Computed values

## gaseous Sn(NMe2)3, name: tris(dimethylamido)tin
G0W0@ωB97X-D3(BJ)//ωB97X-D3(BJ) results
remark: not checked against measurements
binding energy of occupied level 13 (counted from the highest, with levels of like energy grouped): 16.7 eV
binding energy of occupied level 14 (counted from the highest, with levels of like energy grouped): 19.7 eV
binding energy of occupied level 15 (counted from the highest, with levels of like energy grouped): 20.1 eV
binding energy of occupied level 16 (counted from the highest, with levels of like energy grouped): 22.6 eV
binding energy of occupied level 17 (counted from the highest, with levels of like energy grouped): 27.0 eV

## CuAl2 [I4/mcm, no. 140], cleavage on the (001) plane, C16 type, Cu and Al terminations, interplanar spacing at the cut 1.20 Å
r2SCAN meta-GGA results
rigid separation energy (at a rigid opening of 1.05 Å): 1.600 J/m²
rigid separation energy (at a rigid opening of 1.4 Å): 2.055 J/m²
rigid separation energy (at a rigid opening of 1.9 Å): 2.533 J/m²
rigid separation energy (at a rigid opening of 2.6 Å): 2.900 J/m²
rigid separation energy (at a rigid opening of 3.6 Å): 3.107 J/m²
rigid separation energy (rigidly separated, far apart): 3.188 J/m²

## Cl-terminated Si0.5Ge0.5(100)-(2×1) surface with one Cl per dimer atom, etch step (*Ge)(*Si)(*SiCl)GeCl + Cl(g) → (*Si)(*SiCl)GeCl2 + *Ge• (Cl• breaking the Ge-Ge back bond), at a site where one Ge atom starts bonded to Cl at 2.16, Si at 2.41, Si at 2.47, Ge at 2.44 Å, 1.22 nm² cell
RPBE//r2SCAN+rVV10 results
remark: not checked against measurements; its electronic state is in doubt; one random arrangement of the alloy; other bonds change too; without the halogen atom's spin-orbit coupling
reaction energy (from the separated reactants to the product): -0.64 eV

## NbN [Fm-3m, no. 225], tensile axis [100], superimposed isotropic tension held at 2 GPa, remaining stresses relaxed, with the hydrostatically expanded crystal as the stress and strain reference
RPBE results
remark: not checked against measurements; in r2SCAN the structure is unstable, or nearly so, even before it's strained; earlier instabilities weren't tested
ideal tensile strength (first peak of the true stress): 23.9 GPa
engineering tensile strain at the peak stress: 12.5 %

## (2×2)-O/Ru(0001) (0.25 ML, hcp hollow), intact adsorbed CF3, surface concentration Γ = 0.99 nm⁻²
r2SCAN on r2SCAN+rVV10 geometries results
work function with the adsorbate: 5.73 eV

## CHCHCHCHCH(ads) → CHCHCHCHC(ads) + H(ads) on the Pt(111) surface
harmonic transition-state theory on r2SCAN+rVV10//rev-vdW-DF2 results
remark: the same calculation in rev-vdW-DF2 missed its lab check on barriers
log10 of the forward rate constant in s⁻¹ (200 °C): 9.8
log10 of the forward rate constant in s⁻¹ (300 °C): 10.4
log10 of the forward rate constant in s⁻¹ (400 °C): 10.9
log10 of the backward rate constant in s⁻¹ (300 °C, per site at unit coverages): 6.8

## amorphous HfO2 with 6.7 OH groups/nm², F atom (bonded to Ti, and to Hf of the surface) of intact adsorbed TiF4, surface concentration Γ = 0.84 nm⁻²
r2SCAN+rVV10 results
remark: one small patch, and a learned potential made the glass; partly dissociated, with a bond stretched by over 18%; a bond of the surface opens
bond length F-Ti: 2.08 Å
bond length F-Hf (to the surface): 2.08 Å
height above the adsorbate-free surface's top heavy atom: -0.2 Å

## the reaction TiCp2* → Ti(Cp)* + (Cp)* on Si-terminated C49-TiSi2(021) (axes a < c < b)
harmonic transition-state theory on RPBE//rev-vdW-DF2 results
log10 of the backward rate constant in s⁻¹ (300 °C, per site at unit coverages): 2.2